First-principles data

strained cells' stresses (r²SCAN+rVV10) gives Hg3SeF4 (Cc) a longitudinal (P-wave) modulus fed into AMSET of 49 GPa.
strained cells' stresses (r²SCAN+rVV10) predicts that K2ZnSnTe4 (I-42m, #121) has a longitudinal (P-wave) modulus fed into AMSET of 41 GPa.
strained cells' stresses (r²SCAN+rVV10) gives RbSn3As3 (Pnma, #62) a longitudinal (P-wave) modulus fed into AMSET of 47 GPa.
strained cells' stresses (r²SCAN+rVV10) predicts that Cu3Ga3Te4Se2 (C2) has a longitudinal (P-wave) modulus fed into AMSET of 101 GPa.
strained cells' stresses (r²SCAN+rVV10) gives K2WSe4 (Pnma) a longitudinal (P-wave) modulus fed into AMSET of 31 GPa.
strained cells' stresses (r²SCAN) gives ordered Mg0.5Cd0.5Se (Pna2_1, #33) (temperature: 900, bands: hse06, carriers: electrons, doping: 19) a longitudinal (P-wave) modulus fed into AMSET of 72 GPa.
strained cells' stresses (r²SCAN) gives Mg4TiN4 (P-1, #2) a longitudinal (P-wave) modulus fed into AMSET of 233 GPa.
strained cells' stresses (r²SCAN+rVV10) gives CdGe2O5 (P-1, #2) a longitudinal (P-wave) modulus fed into AMSET of 240 GPa.
strained cells' stresses (r²SCAN+U) predicts that TiSnO4 (P-421m) (temperature: 900, bands: hse06, carriers: holes, doping: 19) has a longitudinal (P-wave) modulus fed into AMSET of 363 GPa.
strained cells' stresses (r²SCAN+rVV10) gives Ge2SeS2 (Cc, #9) a longitudinal (P-wave) modulus fed into AMSET of 22 GPa.